Simulation summary

crystal  space group  case  functional  remark  result  measured
monoclinic ZrSe₃  P2₁/m  -  r²SCAN+rVV10  -  theoretical electronic band gap 0.60 eV  optical gap = 1.25 eV (ZrSe3 type)
rhombohedral LiScS₂  R3̄m  ε_biax = -3% in the (0001) plane, all other strains zero  PBE+D3(BJ)-ATM  without LO-TO splitting  maximum zone-center phonon frequency (no LO-TO splitting) 393 1/cm  -
Sc2F3Cl3  P-6m2  on the lattice of Lu2F3Cl3  GGA-PBEsol  doubtful  harmonic average of the effective mass of holes over crystal directions 2.219 m₀  -
Co3Pd2Ni2  R3m  +1.6% biaxial strain in the (0001) plane, other dimensions held  GGA-PBE  -  theoretical electronic band gap 0.00 eV  -
monoclinic MnZnPI  Cm  +2.25% equibiaxial strain in (010)  GGA-PBE  -  magnetic moment per atom 0.00 μ_B/atom  -
orthorhombic ordered Si₀.₅Ge₀.₅O₂  Pmn2₁  -  RPBE  doubtful: it includes the strain energy of another functional's geometry  ΔH_f -1.81 eV/atom  -
orthorhombic Ga₂AlAs₃  Imm2  -  GGA-PBEsol  -  unit cell dimension a 4.013 Å; unit-cell parameter b 12.03 Å; c 5.661 Å; D_calc 4.755 g/cm3; average nearest-neighbor distance ⟨d_NN⟩ 2.452 Å; distance from aluminum to the closest atom in its first coordination shell 2.455 Å  -
tetragonal BaPd₂P₂  P4/mmm  pressurized to 1 GPa  GGA-PBE  -  mean atomic volume 20.7 Å³/atom  -